Calculated properties

PBEsol run on Bi at the Σ9 (221)[1-10] symmetric tilt grain boundary in fcc Cu, one solute atom per 0.77 nm² (remark: only its sign in r2SCAN was checked against measurements) finished: Rice-Wang ΔW_sep per solute, most favorable free-surface site on either side of the fracture (< 0 embrittling) = -2.27 eV
r2SCAN run on S at the Σ11 (113)[1-10] symmetric tilt grain boundary in fcc Ir, one solute atom per 0.86 nm² (remark: only its sign was checked against measurements) finished: Rice-Wang ΔW_sep per solute, most favorable free-surface site on either side of the fracture (< 0 embrittling) = -4.09 eV, ΔW_sep (solute at its lowest-energy fracture-surface site) = -0.76 J/m²
r2SCAN run on Zr on a Ni site at the Σ9 (221)[1-10] symmetric tilt grain boundary of CsCl-structured NiAl, one solute atom per 0.74 nm² (remark: not checked against measurements; a lower, rearranged form isn't counted; the cut leaves faces that lie above the crystal's plain ones) finished: Rice-Wang ΔW_sep per solute, most favorable free-surface site on either side of the fracture (< 0 embrittling) = -1.81 eV, ΔW_sep (solute at its lowest-energy fracture-surface site) = -0.39 J/m², surface segregation energy from a substitutional site in bulk NiAl, solute at its most stable site on either fracture surface (negative if bound) = -3.44 eV
PBEsol run on Cu segregated to the coincidence interface between Ru(0001) and N-terminated wurtzite AlN(000-1), one solute atom per 0.76 nm², matched at 4:3 surface cells, rotated by 30°, AlN strained by 0.5% and 0.5% (remark: the same calculation in r2SCAN missed its lab check; an idealized interface, with no sites tried inside the AlN; includes a transfer of charge that parted faces wouldn't have) finished: effect of solute on work of separation, per solute atom, Rice-Wang (positive = cohesion-enhancing, negative = embrittling), AlN-side fracture surface carrying the solute = -0.76 eV
PBEsol run on interfacial hydrogen interstitial in coincidence-matched tetragonal MoSi2(110)/3C-SiC(111) with the SiC slab terminated by Si, one solute atom per 0.71 nm², matched at 4:9 surface cells, rotated by 0.1°, SiC strained by -2% and -2.3% (remark: the same calculation in r2SCAN missed its lab check; an idealized interface, with no sites tried inside the SiC; includes a transfer of charge that parted faces wouldn't have) finished: effect of solute on work of separation, per solute atom, Rice-Wang (positive = cohesion-enhancing, negative = embrittling), SiC-side fracture surface carrying the solute = -1.38 eV
r2SCAN run on copper at the (10-12)[1-210] symmetric tilt grain boundary in hcp ruthenium, one solute atom per 0.69 nm² (remark: only its sign was checked against measurements) finished: Rice-Wang ΔW_sep per solute, most favorable free-surface site on either side of the fracture (< 0 embrittling) = -0.72 eV, ΔW_sep (solute at its lowest-energy fracture-surface site) = -0.17 J/m²
PBEsol run on O at the coincidence interface of Cu(111) with Al-terminated α-Al2O3(0001), one solute atom per 0.72 nm², matched at 13:4 surface cells, rotated by 13.9°, Al2O3 strained by -4.2% and -4.2% (remark: the same calculation in r2SCAN missed its lab check; an idealized interface, with no sites tried inside the Al2O3; the cell's two interfaces act on each other across the thin layer; the fracture surfaces are metastable) finished: effect of solute on work of separation, per solute atom, Rice-Wang (positive = cohesion-enhancing, negative = embrittling), Al2O3-side fracture surface carrying the solute = 2.95 eV
RPBE run on Ti at the metal/ceramic-type coincidence boundary joining Cu(111) to the Si-terminated (111) face of 3C-SiC, one solute atom per 0.72 nm², matched at 13:9 surface cells, rotated by 13.9°, SiC strained by -1.4% and -1.4% (remark: the same calculation in r2SCAN missed its lab check; an idealized interface, with no sites tried inside the SiC; the conductor would break within itself first) finished: Rice-Wang change in work of separation per solute atom, solute on the Cu fracture surface (negative if embrittling) = 0.71 eV
PBEsol run on Si substituting for Rh at the coincidence interface of RhAl(110) with O-terminated α-quartz SiO2(0001), one solute atom per 1.25 nm², matched at 10:6 surface cells, rotated by 0°, SiO2 strained by 0.9% and -1.1% (remark: the same calculation in r2SCAN missed its lab check; an idealized interface, with no sites tried inside the SiO2; the partner has distorted; the conductor would break within itself first; the fracture surfaces are metastable; the bare oxygen-rich face may have a lower form) finished: effect of solute on work of separation, per solute atom, Rice-Wang (positive = cohesion-enhancing, negative = embrittling), RhAl-side fracture surface carrying the solute = 1.24 eV
RPBE run on interstitial C at the (101) twin boundary in NiSi with the MnP structure, one solute atom per 1.01 nm² (remark: not checked against measurements; the fracture surfaces are metastable) finished: Rice-Wang ΔW_sep per solute, most favorable free-surface site on either side of the fracture (< 0 embrittling) = -0.82 eV
RPBE run on Co at the metal/ceramic-type coincidence boundary joining Ir(111) to the Si-terminated (111) face of 3C-SiC, one solute atom per 0.77 nm², matched at 4:3 surface cells, rotated by 30°, SiC strained by 1.9% and 1.9% (remark: the same calculation in r2SCAN missed its lab check; an idealized interface, with no sites tried inside the SiC; the conductor would break within itself first) finished: Rice-Wang change in work of separation per solute atom, solute on the Ir fracture surface (negative if embrittling) = -0.06 eV
PBEsol run on P in the symmetric tilt Σ3(112)/[1-10] GB of fcc Rh, one solute atom per 0.71 nm² (remark: only its sign in r2SCAN was checked against measurements) finished: ΔW_sep per solute atom (Rice-Wang), as-cleaved solute site, negative for embrittlement = -1.14 eV
PBEsol run on Zn substituting for Al at the (112)[1-10] symmetric tilt grain boundary in θ-CuAl2, one solute atom per 0.83 nm² (remark: not checked against measurements; the fracture surfaces are metastable) finished: ΔW_sep per solute atom (Rice-Wang), as-cleaved solute site, negative for embrittlement = -0.07 eV
r2SCAN run on Ti on the Sc sublattice at the Σ5 (210)[001] symmetric tilt GB of Cu3Au-type Al3Sc, one solute atom per 1.12 nm² (remark: not checked against measurements) finished: Rice-Wang ΔW_sep per solute, most favorable free-surface site on either side of the fracture (< 0 embrittling) = -0.10 eV, ΔW_sep (solute at its lowest-energy fracture-surface site) = -0.01 J/m², surface segregation energy from a substitutional site in bulk Al3Sc, solute at its most stable site on either fracture surface (negative if bound) = -0.15 eV
RPBE run on interfacial Mn in the Cu(111)/Ti-TiN(111) coincidence interface (Ti-terminated TiN), one solute atom per 0.66 nm², matched at 4:3 surface cells, rotated by 30°, TiN strained by -2.4% and -2.4% (remark: the same calculation in r2SCAN missed its lab check; an idealized interface, with no sites tried inside the TiN; the conductor would break within itself first) finished: Rice-Wang change in work of separation per solute atom, solute on the Cu fracture surface (negative if embrittling) = 0.09 eV
r2SCAN run on B substituting for Si at the Σ3 (112)[1-10] symmetric tilt grain boundary in fluorite CoSi2, one solute atom per 1.04 nm² (remark: not checked against measurements; may not be fully relaxed; the fracture surfaces are metastable) finished: ΔW_sep per solute atom (Rice-Wang), as-cleaved solute site, negative for embrittlement = -0.10 eV, change in work of separation per unit area (solute left in its as-cleaved position) = -0.02 J/m², free surface segregation energy E_seg (bulk CoSi2 substitutional reference, solute not moved from its as-cleaved site, exothermic negative) = -1.03 eV
RPBE run on substitutional As on Si sites at the (011) twin boundary of C54-TiSi2, one solute atom per 1.13 nm², with a the shortest axis and c the longest (remark: not checked against measurements) finished: ΔW_sep per solute atom (Rice-Wang), as-cleaved solute site, negative for embrittlement = -0.82 eV
PBEsol run on Ti impurity at the Sigma 11 (113) symmetric tilt boundary about [1-10] in fcc Al, one solute atom per 0.93 nm² (remark: only its sign in r2SCAN was checked against measurements; may depend on the cell's size) finished: Rice-Wang ΔW_sep per solute, most favorable free-surface site on either side of the fracture (< 0 embrittling) = 0.06 eV
PBEsol run on interstitial N at the RuAl(110)/Ta-terminated WC-type TaN(0001) interface, one solute atom per 1.51 nm², matched at 6:10 surface cells, rotated by 24.7°, TaN strained by 1.6% and -0.5% (remark: the same calculation in r2SCAN missed its lab check; an idealized interface, with no sites tried inside the TaN; the conductor would break within itself first) finished: effect of solute on work of separation, per solute atom, Rice-Wang (positive = cohesion-enhancing, negative = embrittling), TaN-side fracture surface carrying the solute = -1.56 eV
RPBE run on F at the Rh(111)/TaN(0001) coincidence interface with Ta-terminated WC-type TaN, one solute atom per 1.00 nm², matched at 16:13 surface cells, rotated by 13.9°, TaN strained by 1.5% and 1.5% (remark: the same calculation in r2SCAN missed its lab check; an idealized interface, with no sites tried inside the TaN; the conductor would break within itself first) finished: effect of solute on work of separation, per solute atom, Rice-Wang (positive = cohesion-enhancing, negative = embrittling), TaN-side fracture surface carrying the solute = -3.19 eV
PBEsol run on Cl on the Si site at the Si-terminated CoSi2(111)/Si-terminated 3C-SiC(111) coincidence interface, one solute atom per 1.10 nm², matched at 9:13 surface cells, rotated by 13.9°, SiC strained by 1.5% and 1.5% (remark: the same calculation in r2SCAN missed its lab check; an idealized interface, with no sites tried inside the SiC; includes a transfer of charge that parted faces wouldn't have) finished: effect of solute on work of separation, per solute atom, Rice-Wang (positive = cohesion-enhancing, negative = embrittling), SiC-side fracture surface carrying the solute = -2.72 eV
RPBE run on C11b-WSi2 (103)[010] STGB with interstitial B, one solute atom per 1.00 nm² (remark: not checked against measurements) finished: Rice-Wang ΔW_sep per solute, most favorable free-surface site on either side of the fracture (< 0 embrittling) = -1.48 eV
r2SCAN run on W at the metal/ceramic-type coincidence boundary joining Rh(111) to the Si-terminated (111) face of 3C-SiC, one solute atom per 0.75 nm², matched at 4:3 surface cells, rotated by 30°, SiC strained by 0.7% and 0.7% (remark: this method missed its lab check; an idealized interface, with no sites tried inside the SiC; the conductor would break within itself first) finished: Rice-Wang change in work of separation per solute atom, solute on the Rh fracture surface (negative if embrittling) = -0.30 eV, change in work of separation per unit area (solute on the Rh fracture surface) = -0.06 J/m²
RPBE+D4 run on Th solute at the Ir(111)∥BLG coincidence-lattice interface, one solute atom per 0.83 nm², matched at 13:16 surface cells, rotated by 13.9°, graphene strained by -0.5% and -0.5% (remark: the same calculation in r2SCAN missed its lab check; an idealized interface, with no sites tried inside the graphene) finished: Rice-Wang strengthening energy per solute atom (negative if embrittling) with the solute on the graphene fracture surface = 8.30 eV